r2SCAN predicts that Cs$_{2}$TlAlF$_{6}$ (Fm$\bar{3}$m, #225) has an EFG V$_{zz}$ (Cs) of 0.00 ×10²¹ V/m², an EFG V$_{zz}$ (Tl) of 0.00 ×10²¹ V/m², an EFG V$_{zz}$ (Al) of 0.00 ×10²¹ V/m², an EFG V$_{zz}$ (F) of 6.53 ×10²¹ V/m² and a F quadrupolar asymmetry parameter η$_{Q}$ of 0.00.
r2SCAN+rVV10 predicts that AlNS$_{2}$Cl$_{6}$ (P2$_{1}$/m, #11) has an EFG V$_{zz}$ (N) of -8.49 ×10²¹ V/m², a N quadrupolar asymmetry parameter η$_{Q}$ of 0.02, an abs(C$_{Q}$) for N of 4.20 MHz and a highest NQR transition frequency for N of 3.17 MHz.
r2SCAN predicts that CaGaAlS4 (Cmcm) has an EFG V$_{zz}$ (Ca) of -1.65 ×10²¹ V/m², a Ca quadrupolar asymmetry parameter η$_{Q}$ of 0.99, an abs(C$_{Q}$) for Ca of 1.62 MHz, a highest NQR transition frequency for Ca of 0.311 MHz, an EFG V$_{zz}$ (Ga) of 3.20 ×10²¹ V/m² and a Ga quadrupolar asymmetry parameter η$_{Q}$ of 0.86.
r2SCAN+rVV10 gives Ba$_{2}$Pd$_{5}$Sb$_{4}$ (Fmmm, #69) an EFG V$_{zz}$ (Ba) of 8.18 ×10²¹ V/m², a Ba quadrupolar asymmetry parameter η$_{Q}$ of 0.29, an abs(C$_{Q}$) for Ba of 46.7 MHz, a highest NQR transition frequency for Ba of 23.7 MHz, an EFG V$_{zz}$ (Sb) of 10.0 ×10²¹ V/m² and a Sb quadrupolar asymmetry parameter η$_{Q}$ of 0.90.
r2SCAN+rVV10 gives K$_{3}$NbTe$_{4}$ (I$\bar{4}$3m, #217) an EFG V$_{zz}$ (K) of -1.99 ×10²¹ V/m², a K quadrupolar asymmetry parameter η$_{Q}$ of 0.00, an abs(C$_{Q}$) for K of 2.90 MHz, a highest NQR transition frequency for K of 1.45 MHz, an EFG V$_{zz}$ (Nb) of 0.00 ×10²¹ V/m² and an EFG V$_{zz}$ (Te) of 3.94 ×10²¹ V/m².
r2SCAN+rVV10 predicts that Na$_{2}$TlAg$_{3}$Br$_{6}$ (C2/m, #12) has an EFG V$_{zz}$ (Na) of -0.122 ×10²¹ V/m², a Na quadrupolar asymmetry parameter η$_{Q}$ of 0.94, an abs(C$_{Q}$) for Na of 0.306 MHz, a highest NQR transition frequency for Na of 0.174 MHz, an EFG V$_{zz}$ (Tl) of 2.98 ×10²¹ V/m² and a Tl quadrupolar asymmetry parameter η$_{Q}$ of 0.29.
r2SCAN predicts that RuRh$_{2}$PtGa$_{4}$ (R$\bar{3}$m, #166) has an EFG V$_{zz}$ (Ru) of -1.96 ×10²¹ V/m², a Ru quadrupolar asymmetry parameter η$_{Q}$ of 0.00, an abs(C$_{Q}$) for Ru of 21.8 MHz, a highest NQR transition frequency for Ru of 6.53 MHz, an EFG V$_{zz}$ (Rh) of 0.51 ×10²¹ V/m² and a Rh quadrupolar asymmetry parameter η$_{Q}$ of 0.00.
r2SCAN gives UCuAsN (P4/nmm, #129) an EFG V$_{zz}$ (Cu) of 1.02 ×10²¹ V/m², a Cu quadrupolar asymmetry parameter η$_{Q}$ of 0.00, an abs(C$_{Q}$) for Cu of 5.44 MHz, a highest NQR transition frequency for Cu of 2.72 MHz, an EFG V$_{zz}$ (As) of 2.31 ×10²¹ V/m² and an As quadrupolar asymmetry parameter η$_{Q}$ of 0.00.
r2SCAN gives YbCuW$_{2}$O$_{8}$ (P2/c, #13) an EFG V$_{zz}$ (Cu) of 4.96 ×10²¹ V/m², a Cu quadrupolar asymmetry parameter η$_{Q}$ of 0.19, an abs(C$_{Q}$) for Cu of 26.4 MHz, a highest NQR transition frequency for Cu of 13.3 MHz, an EFG V$_{zz}$ (W) of 22.8 ×10²¹ V/m² and a W quadrupolar asymmetry parameter η$_{Q}$ of 0.70.
r2SCAN predicts that GaCr$_{5}$Se$_{8}$ (F$\bar{4}$3m, #216) has an EFG V$_{zz}$ (Ga) of 0.00 ×10²¹ V/m².
r2SCAN gives Sc$_{2}$FeAl$_{8}$ (P4/mmm, #123) an EFG V$_{zz}$ (Sc) of -0.46 ×10²¹ V/m², a Sc quadrupolar asymmetry parameter η$_{Q}$ of 0.00, an abs(C$_{Q}$) for Sc of 2.44 MHz, a highest NQR transition frequency for Sc of 0.523 MHz, an EFG V$_{zz}$ (Fe) of 1.68 ×10²¹ V/m² and a Fe quadrupolar asymmetry parameter η$_{Q}$ of 0.00.
r2SCAN predicts that Y$_{2}$Rh$_{5}$InAl$_{2}$ (P4/mbm, #127) has an EFG V$_{zz}$ (Y) of -5.96 ×10²¹ V/m², an Y quadrupolar asymmetry parameter η$_{Q}$ of 0.79, an EFG V$_{zz}$ (In) of 4.34 ×10²¹ V/m², an In quadrupolar asymmetry parameter η$_{Q}$ of 0.00, an abs(C$_{Q}$) for In of 81.1 MHz and a highest NQR transition frequency for In of 13.5 MHz.